Q: What does r2SCAN give for Sc3PtAu2In3 (P-62m)?
A: The Fermi-level DOS projected onto Sc 3d orbitals (per eV per Sc atom) is 0.68, the Fermi-level DOS projected onto Pt 5d orbitals (per eV per Pt atom) is 0.11, the Fermi-level DOS projected onto Au 5d orbitals (per eV per Au atom) is 0.052, the Fermi-level DOS projected onto In 5s orbitals (per eV per In atom) is 0.014 and the Fermi-level DOS projected onto In 5p orbitals (per eV per In atom) is 0.26.

Q: What does r2SCAN+rVV10 give for RbYCuSe3 (P21/m, #11)?
A: The reflectivity for light of wavelength 450 nm is 18 %, the reflectivity for light of wavelength 550 nm is 12 %, the reflectivity for light of wavelength 633 nm is 13 % and the reflectivity for light of wavelength 650 nm is 14 %.

Task: estimate the r2SCAN result for Mn4AuGeC2 (P-6m2, #187).
Answer: shortest Mn–C distance 1.99 Å, shortest Mn–Ge distance 2.60 Å and shortest Mn–Au distance 2.78 Å

Q: What does r2SCAN+rVV10 shifted to the HSE06 gap give for K2BaCdBr6 (R3)?
A: The absorption threshold for vertical transitions at α = 1 μm⁻¹ is 4.90 eV, the calculated energy difference ΔE (absorption onset minus band gap) is 0.10 eV, the absorption threshold for vertical transitions at α = 10 μm⁻¹ is 5.14 eV, the direct optical absorption coefficient α at λ = 589 nm is 0.00 per μm and the ideal PCE at 0.5 μm absorber thickness (direct transitions only) is 0.0 %.

Task: estimate the r2SCAN result for CrRhP (Pnma, #62).
Answer: volume 13.5 Å3/atom

Q: What does r2SCAN+rVV10 give for K2Tl2Te2Se (C2/m, #12)?
A: The shortest Tl–Se distance is 2.75 Å, the shortest Tl–Te distance is 3.04 Å and the shortest K–Se distance is 3.26 Å.

Q: What does r2SCAN give for La3Bi3O11 (Pn-3)?
A: The shortest Bi–O distance is 2.15 Å and the shortest La–O distance is 2.35 Å.

Task: estimate the r2SCAN result for Ca2BN2H (Pnma, #62).
Answer: K/G 2.72, longitudinal wave velocity 6.70 km/s, transverse sound velocity 3.33 km/s, average sound speed v_avg 3.74 km/s, T_Debye 463 K and lower limit of lattice thermal conductivity 1.3 W/(m K)

Task: estimate the r2SCAN result for VCo4Ni2 (P1, #1).
Answer: average QTAIM atomic volume of V 9.2 Å^3, average QTAIM atomic volume of Co 11.1 Å^3 and average QTAIM atomic volume of Ni 11.3 Å^3

Q: What does r2SCAN give for TiAsSe (Immm, #71)?
A: The K0 is 103 GPa.

Q: What does r2SCAN shifted to the HSE06 gap give for KTl3Zn2F8 (P-3m1, #164)?
A: The n⊥c (λ = 589 nm) is 1.69 and the nc(589 nm) is 1.72.

Q: What does r2SCAN give for Cd2Si(P2O7)2 (C2/c, #15)?
A: The O 2p orbital occupancy per atom is 5.1 and the band center ε_2p − E_VBM of occupied O states is -3.05 eV.

Task: estimate the r2SCAN result for MnRhPtZn (F-43m, #216).
Answer: average QTAIM atomic volume of Mn 9.9 Å^3, average QTAIM atomic volume of Rh 16.5 Å^3, average QTAIM atomic volume of Pt 19.2 Å^3 and average QTAIM atomic volume of Zn 10.4 Å^3

Q: What does r2SCAN give for HfAgAu2 (Fm-3m, #225)?
A: The calculated E_gap is 0.00 eV.

Q: What does HSE06 give for LiBa2B5O10 (P21/m, #11)?
A: The calculated smallest valence-to-conduction band separation at the same k-point is 6.96 eV and the calculated Eg (with SOC) is 6.67 eV.

Q: What does r2SCAN give for Ca2Ni4Ge3Si (P-4m2, #115)?
A: The average QTAIM atomic volume of Ca is 12.8 Å^3, the average QTAIM atomic volume of Ni is 15.1 Å^3, the average QTAIM atomic volume of Ge is 18.5 Å^3 and the average QTAIM atomic volume of Si is 16.2 Å^3.